First-principles data

orthorhombic ZrNb5Mo6 (Immm) by r2SCAN → reflectivity at 450 nm 56 %, reflectivity at 550 nm 54 %, reflectivity at 633 nm 57 %, reflectivity at 650 nm 58 %
monoclinic K3SiPo3 (C2/m) by r2SCAN+rVV10 → formation energy per atom -0.78 eV/atom
Rb2KMg2Cl7 (I4/mmm) by r2SCAN+rVV10 → volume per atom 26.4 A^3/atom
trigonal ZrMn2C2 (P-3m1) by r2SCAN → formation energy per atom -0.37 eV/atom